Bi1 O4 Pd2 (P-1, No. 2), Sn incorporated on the Bi sublattice (Sn_Bi), 1 out of 4
functional: r2SCAN+SOC
remark: doubtful: it includes the strain energy of another functional's geometry
substitutional energy: -0.14 eV

Ni2B (I4/mcm), Cl substituting for B, 1 in 8
functional: hybrid DFT (HSE06)
substitutional energy: 3.62 eV

Al2 As6 Ga3 In1 (C2, No. 5), Zn incorporated on the Ga sublattice (Zn_Ga) (site 1 of 2), 1 out of 12
functional: r2SCAN+D3(BJ)
remark: doubtful
substitutional energy: 0.81 eV

Ga2 Pd1 Ru1 (Fm-3m, No. 225), Au incorporated on the Ru sublattice (Au_Ru), 1 out of 8
functional: hybrid DFT (HSE06)
substitutional energy: 1.31 eV

Ni3Al2 (Fdd2), Pd substituting for Ni (site 1 of 2), 1 in 18
functional: SevenNet-0 (machine-learned potential)
substitutional energy: -0.32 eV

SrSb2 (P21/m), La substituting for Sr, 1 in 8
functional: DFT-PBEsol
substitutional energy: -0.47 eV

SrV2O6 (C2/m), Y substituting for Sr, 1 in 6
functional: DFT (r2SCAN)
substitutional energy: -1.28 eV

Co2Al5 (P63/mmc), Cu substituting for Co (6-fold site), 1 in 8
functional: vdW-DF-C09
remark: doubtful: it includes the strain energy of another functional's geometry
substitutional energy: 1.58 eV

CdHg2Zn2Te5 (P1), Sn substituting for Zn (site 2 of 2), 1 in 6
functional: SevenNet-l3i5 (machine-learned potential)
substitutional energy: 0.73 eV

Cu4 Fe1 S4 (I-42m, No. 121), Mn incorporated on the Fe sublattice (Mn_Fe), 1 out of 4
functional: PET-OMat-S (machine-learned potential)
substitutional energy: -0.63 eV

In5 Pt1 Zr1 (P4/mmm, No. 123), Cu incorporated on the Pt sublattice (Cu_Pt), 1 out of 4
functional: DFT-PBEsol
remark: doubtful
substitutional energy: 1.58 eV

Mo1 V6 W5 (C2/m, No. 12), Ta incorporated on the W sublattice (Ta_W) (site 2 of 3), 1 out of 10
functional: MACE-MPA-0 (machine-learned potential)
substitutional energy: 0.19 eV